The (001) surface of Ni3Pt4Sn (I4/mmm) was studied in RPBE, where its adsorption energy of whole H2 in RPBE equals -0.09 eV. Within RPBE, hexagonal Zr5Pb3Sn (10-10) (P6_3/mcm, No. 193) is found to have an adsorption energy of whole H2 in RPBE of -0.10 eV. tetragonal YMg4Ga2 (211) (P4_2/mnm, No. 136) was studied in RPBE, where its adsorption energy of whole H2 in RPBE equals -0.08 eV. Within RPBE, orthorhombic TiRuAs (110) (Ima2, No. 46) is found to have an adsorption energy of whole H2 in RPBE of -0.18 eV. Within RPBE, hexagonal Mn5Ge3 (0001) (P6_3/mcm, No. 193) is found to have an adsorption energy of whole H2 in RPBE of -0.27 eV. orthorhombic DyNiGe2 (131) (Cmcm, No. 63) was studied in RPBE, where its adsorption energy of whole H2 in RPBE equals -0.11 eV. Within RPBE, anti-CdI2-type ditantalum carbide (0001) is found to have an adsorption energy of whole H2 in RPBE of -0.40 eV. hexagonal Zr5CuSb3 (10-10) (P6_3/mcm, No. 193) was studied in RPBE, where its adsorption energy of whole H2 in RPBE equals -0.14 eV. Within RPBE, cubic Mg4Rh7As6 (111) (Im-3m, No. 229) is found to have an adsorption energy of whole H2 in RPBE of -0.09 eV. Within RPBE, tetragonal YNiB4 (111) (I4/mmm, No. 139) is found to have an adsorption energy of whole H2 in RPBE of -0.07 eV. Within RPBE, tetragonal Ni6CuAl (112) (P4/mmm, No. 123) is found to have an adsorption energy of whole H2 in RPBE of -0.11 eV. monoclinic Hf2NiGa3 (20-1) (Cm, No. 8) was studied in RPBE, where its adsorption energy of whole H2 in RPBE equals -0.21 eV.